DFT results

Pd diffusion along the Rh(111)/Ti-terminated TiN(111) coincidence interface, matched at 16:13 surface cells, rotated by 13.9°, TiN strained by -0.4% and -0.4% by r²SCAN (remark: this method missed its lab check; an idealized interface) => energy difference between substitutional Pd and the most stable state of Pd there 0.00 eV